Simulation summary

With r²SCAN, we obtain for ZrIrBi in F-43m a cell volume per atom of 22.3 Å^3/atom.

With r²SCAN, we obtain for YSc4Ag5 in P4/mmm a cell volume per atom of 20.7 Å^3/atom.

Calculations on TlPuS2 in P6_3/mmc with r2SCAN+rVV10 yield a cell volume per atom of 26.9 Å^3/atom.

Calculations on K3Pu3VS8 in R-3m with r2SCAN+rVV10 yield a cell volume per atom of 26.7 Å^3/atom.

With r²SCAN, we obtain for Sr3Pd7In2 in R-3m a cell volume per atom of 20.8 Å^3/atom.

With r²SCAN, we obtain for MgAl2 in P63/mmc a cell volume per atom of 18.4 Å^3/atom.

With r²SCAN, we obtain for SrSiS3 in C2/m a cell volume per atom of 23.6 Å^3/atom.

With r²SCAN, we obtain for RaSrBiCmO6 in P-1 a cell volume per atom of 16.3 Å^3/atom.

Calculations on Pt2ZnGa3 in Pmc2_1 with r²SCAN yield a cell volume per atom of 15.5 Å^3/atom.

Calculations on BaPd2Ge in Pmmn with r²SCAN yield a cell volume per atom of 23.6 Å^3/atom.

With r2SCAN+rVV10, we obtain for RbLiNpSe3 in Cmcm a cell volume per atom of 27.9 Å^3/atom.

With r2SCAN+rVV10, we obtain for CsLi2TlBr6 in P1 a cell volume per atom of 31.6 Å^3/atom.

With r2SCAN+rVV10, we obtain for C9H13N3O5 in P2_1 a cell volume per atom of 8.1 Å^3/atom.

With r²SCAN, we obtain for Ba2Sr3Ge4 in P2_1/c a cell volume per atom of 33.1 Å^3/atom.

Calculations on Cs2AuBr in P4/mmm with r2SCAN+rVV10 yield a cell volume per atom of 37.9 Å^3/atom.

With r²SCAN, we obtain for EuPd(IO3)4 in P1 a cell volume per atom of 16.0 Å^3/atom.